Calculated properties

crystal & space group & functional & real part of the dielectric function at 633 nm & imaginary relative permittivity (2nk) at 633 nm \\
\hline
Sr3Mg4Ge4 & Immm, no. 71 & r2SCAN & 23 & 18 \\
Ta2Fe3Sn & P63/mmc & r2SCAN & 1.9 & 20 \\
InSb2Se & P21/m & r²SCAN+rVV10 & 7.1 & 24 \\
ZrRhSn & P-62c, no. 190 & r2SCAN & 14 & 23 \\
NbZn5 & Cmmm & r2SCAN & 8.5 & 21 \\
La2IrPd3Ge4 & P4mm & r2SCAN & -4.4 & 9.7 \\
WAlB MAB phase & - & r2SCAN & 13 & 9.5 \\
Ca3Ag2Au & Cmmm, no. 65 & r2SCAN & -6.1 & 7.8 \\
Sr2CaZn6 & P6/mmm, no. 191 & r2SCAN & -13 & 6.2 \\
HfZrTa4 & F-43m & r2SCAN & 6.9 & 24 \\
MgIn2 & C2/m & r2SCAN & -40 & 15 \\
Ca2IrCuGa & Imm2, no. 44 & r2SCAN & 0.80 & 11 \\
NiIrTe4 & P2/m & r²SCAN+rVV10 & -3.8 & 22 \\
CrNi2B4 & Immm & r2SCAN & 4.3 & 21 \\
NiMnTe & F-43m, no. 216 & r2SCAN & 18 & 12 \\
Ca2Ag4Al3 & Cmce & r2SCAN & -16 & 14 \\
Hf2V3Cr & R-3m, no. 166 & r2SCAN & -1.6 & 37 \\
La2Ge3Si & Fmmm & r2SCAN & -3.6 & 15 \\
Ti6NbRu5 & Immm & r2SCAN & 8.2 & 40 \\
BaPd3As2 & C2/m, no. 12 & r2SCAN & -2.9 & 11 \\
Ca2Cu3Zn & Fmmm, no. 69 & r2SCAN & -11 & 7.7 \\
CaYbAgSi3 & Fmmm, no. 69 & r2SCAN & 11 & 12 \\
YbMgCd2 & Fm-3m, no. 225 & r2SCAN & -4.2 & 16 \\
Y2Ga3Al & Cm & r2SCAN & 6.1 & 20 \\